Simulation summary

Crystal, Symmetry, System, Theory, Result
aluminum nitride (AlN), F-43m, "As on Al's site at the intrinsic stacking fault on (111), net charge 0 e", r²SCAN (VASP), arsenic Bader net charge at the nearest site to the fault plane 1.3 e; minimum As–N separation for the site nearest the fault plane 1.970 Å; distance of the As atom from its nominal position when occupying the site nearest the fault plane 0.08 Å; Bader charge on As in the bulk-like region far from the fault 1.2 e; distance from As to its nearest N neighbor in the bulk-like region far from the fault 2.021 Å; As off-site displacement (far from the fault plane) 0.36 Å
cubic aluminum arsenide, -, "O substituting for As adjacent to O substituting for As, charge +2, atom: As with 4 Al at 2.45 to 2.58 Å, 3.8 Å from the defect", DFT-r2SCAN, QTAIM atomic charge of As in the ground state -1.95 e; Bader charge difference Δq of As (defective minus pristine crystal) 0.04 e
zinc-blende GaAs, F-43m, "Mg on Ga's site next to a vacancy of As, charge -2", DFT-r2SCAN, "As Bader charge (one atom, 4.1 Å from the defect center) -0.68 e; q_Bader(Ga) averaged over 2 atoms 4.2 Å from the defect center 0.65 e; Ga Bader charge (one atom, 4.3 Å from the defect center) 0.65 e; As Bader charge (one atom, 4.5 Å from the defect center) -0.66 e; q_Bader(As) averaged over 2 atoms 4.8 Å from the defect center -0.67 e"
CuAu-I ordered InGaAs2, P-4m2, "Ag on Ga's site, In and Ga in alternate (001) planes (the real alloy is mostly random), charge -2, atom: As with 1 Ga at 2.41 Å, 1 Ag at 2.55 Å and 2 In at 2.58 Å, 2.5 Å from the defect", DFT-r2SCAN, QTAIM atomic charge of As in the ground state -0.61 e; Bader charge difference Δq of As (defective minus pristine crystal) 0.08 e